Simulation summary

With DFT-PBEsol, we obtain for monoclinic Ca<sub>2</sub>TiMn<sub>2</sub>O<sub>8</sub> [C2/m] an incompressibility of 143 GPa.